Computed values

We ran r2SCAN on Cu5Pd2Li (Pbam) and found that its enthalpy of formation is -0.1 eV per atom.
When Rb2S5 (dirubidium pentasulfide) (P2_12_12_1) is calculated with r²SCAN+rVV10, the shear modulus G is 8 GPa and the tensile modulus is 21 GPa.
We ran r²SCAN+U on double perovskite MnNiNd2O6 (remark: 4f moments left out) and found that its magnetic moment is 0.5 μB per atom.
We ran DD-RSH-CAM with spin-orbit coupling on GaSiO3 (P-31m) and found that its computed energy band gap is 7.2 eV.
When Cd8Ag15NaSi8S32 (P1) is calculated with r²SCANh, the computed band gap in the presence of spin-orbit coupling is 2.22 eV, the crystallographic density D_x is 4.40 g/cm³ and the decomposition energy (negative if stable) is 3 meV atom⁻¹.
We ran r²SCAN+U, at the ground state's structure on BaCaCl4 (P2/c) and found that its estimated depth of the Ce³⁺ 5d level below the conduction band edge is 2.47 eV.
We ran r2SCAN on pyrochlore bismuth pyrostannate (Fd-3m) and found that its crystallographic density D_x is 8.50 g/cm³, its decomposition energy (negative if stable) is 22 meV atom⁻¹ and its E_coh is 4.43 eV per atom.
We ran RPBE on NaCl-type indium(II) telluride(311) (remark: perhaps lowered by a distortion) and found that its specific surface energy is 0.1 J m-2.
We ran r2SCAN on Ta16H (P-4m2) (NM calculation) and found that its cell volume per atom is 17 Å3/atom.
When Cd15BiSe16 (Im-3m) is calculated with B3LYP, the cell volume per atom is 25 Å3/atom.
We ran r2SCAN on TaTiN(01-11) (P3m1) (remark: on the TiN side of (01−11), next to Ta and Ti) and found that its r2SCAN E_act for CO2_ads dissociation is 0.11 eV and its energy of dissociatively adsorbed CO2 with adjacent fragments, using the r²SCAN functional is -5.07 eV.
Measurements on LiSrAl3N4 (P-1) find a density of 3.67 g/cm³ (Eu2+-activated phosphor). We ran r2SCAN on LiSrAl3N4 (strontium lithium aluminum nitride) (P-1) and found that its crystallographic density D_x is 3.72 g/cm³, its decomposition energy (negative if stable) is -16 meV atom⁻¹ and its E_coh is 5.07 eV per atom.
We ran r2SCAN on V3SrO6 (Immm) and found that its cell volume per atom is 11 Å3/atom.
We ran r2SCAN on CsCl-type iron rhodium(110) and found that its r2SCAN-calculated energy of nondissociative adsorption of CH4 is -0.06 eV.
When TiScGe4 (Amm2) is calculated with r2SCAN, the cell volume per atom is 17 Å3/atom.
In experiments on Cu3AsSe4 (I-42m), the formation enthalpy is -157.2 kJ/mol (298 K, EMF). We ran r2SCAN on Cu3AsSe4 (P-43m) and found that its enthalpy of formation is -0.2 eV per atom.